When a B atom (bonded to 3 Cl, and to O of the surface) of intact adsorbed BCl3 on clean (001)-oriented monoclinic HfO₂ surface (coverage 0.95 × 10¹⁴ cm⁻²) is calculated with r²SCAN ΔSCF on r²SCAN+rVV10 geometries (remark: not checked against measurements; the surface is metastable, as it has a lower form; at best metastable, as a reacted form is lower; a bond of the surface opens), the core-level B 1s binding-energy shift (relative to B bonded to 3 Cl in gaseous BCl3) is -1.32 eV, the initial-state part of the B 1s shift (relative to B bonded to 3 Cl in gaseous BCl3) is 0.07 eV and the final-state (screening) part of the B 1s shift (relative to B bonded to 3 Cl in gaseous BCl3) is -1.39 eV.

We ran PBEsol ΔSCF on r²SCAN geometries on a substitutional B impurity at the Be site in wurtzite BeO (charge -1, atom: B with 3 O at 1.53 to 1.56 Å and 2 Be at 1.84 to 1.85 Å, part of the defect) (remark: such values missed their lab check, which had only other elements) and found that its core-level B 1s binding-energy shift (relative to B on Be's site at charge +1) is -4.49 eV.

When a B–Si defect pair (B_Al–Si_Al) in wurtzite AlN (charge -1, atom: B with 3 N at 1.66 to 1.68 Å and 2 Al at 2.19 to 2.21 Å, part of the defect) is calculated with HSE06 ΔSCF on r²SCAN geometries (remark: such values missed their lab check, which had only other elements), the core-level B 1s binding-energy shift (relative to B on Al's site at charge 0) is -3.25 eV.

We ran r²SCAN ΔSCF on a C–vacancy defect pair (C_B–V_N) in hexagonal BN (at the measured lattice, charge -2, atom: B with 2 N at 1.47 to 1.57 Å and 1 C at 1.55 Å, 1.5 Å from the defect) (remark: such values missed their lab check, which had only other elements) and found that its core-level B 1s binding-energy shift (relative to the perfect crystal) is -2.49 eV, its initial-state part of the B 1s shift (relative to the perfect crystal) is -1.89 eV and its final-state (screening) part of the B 1s shift (relative to the perfect crystal) is -0.60 eV.

We ran r²SCAN ΔSCF on B on Ga's site next to Sc on Ga's site in wurtzite GaN [P63mc] (charge 0, atom: B with 4 N at 1.61 to 1.74 Å, part of the defect) (remark: such values missed their lab check, which had only other elements) and found that its core-level B 1s binding-energy shift (relative to B on Ga's site at charge 0) is -0.07 eV, its initial-state part of the B 1s shift (relative to B on Ga's site at charge 0) is -0.08 eV and its final-state (screening) part of the B 1s shift (relative to B on Ga's site at charge 0) is 0.01 eV.